Calculated properties

Experiment gives WP (Pnma) a band gap of 0 eV (B31, a metal, no gap). When orthorhombic tungsten phosphide is calculated with rMS-RPBEl, the calculated band gap is 0.00 eV.
When Sn4SbP2 in R-3m is calculated with GGA-PBEsol, the lattice constant a is 4.069 Å, the lattice constant c is 35.94 Å, the density is 6.366 g/cm³, the mean distance to the nearest neighbour is 2.800 Å and the shortest distance between two atoms is 2.704 Å.
We ran SevenNet-0 (machine-learned potential) on the (11-20) surface of Ru<sub>4</sub>WTi<sub>3</sub> in R-3m (8.6 Å thick) and found that its surface energy is 1.59 J/m².
We ran HSE on the (10-10) surface of PdNi3 in R-3m (3.7 Å film) and found that its net magnetic moment is 0.83 μB per atom.
We ran MACE-MPA-0 (machine-learned potential) on the (0001) surface of In<sub>2</sub>ZnIr in P6<sub>3</sub>/mmc (8.6 Å thick) and found that its surface energy is 0.66 J/m².
When BiIrO<sub>4</sub> in P2<sub>1</sub>/c is calculated with vdW-DF-cx, the density of states within about 0.4 eV of the Fermi level is 0.553 states/eV per atom.
When the (111) surface of cubic potassium hexabromoiridate(IV) (5.9 Å thick) is calculated with GGA-PBEsol, the density of states within about 0.2 eV of the Fermi level is 1.138 states/eV per atom.
When Se substituting for O (next to 2 Ca and 3 Ti) in CaTi2O4 in Cmcm (1 in 24) is calculated with MACE-MPA-0 (machine-learned potential), the substitution energy is 6.02 eV.
When Hf<sub>2</sub>SiGeO<sub>8</sub> in I-4m2 is calculated with SOGGA, the shear modulus (Hill average) is 100.3 GPa, the Young's modulus (Hill average) is 262.4 GPa, the elastic constant C11 is 411.6 GPa, the elastic constant C12 is 82.51 GPa, the elastic constant C13 is 150.0 GPa and the elastic constant C33 is 478.2 GPa.
We ran r²SCAN on HfSc<sub>2</sub>Mg in P4/mmm and found that its volume is 23.4 Å³ per atom.
We ran PBEsol+DMFT on GaTi<sub>3</sub>O in Cmcm and found that its largest lasting moment of a d shell in the paramagnet is 0.182 μB, its largest instantaneous moment of a d shell is 1.614 μB and its mass enhancement of the quasiparticles is 1.250.
When Mg<sub>5</sub>SrTe<sub>6</sub> in C2/m is calculated with GW (G0W0 from HSE06), the calculated band gap is 1.96 eV.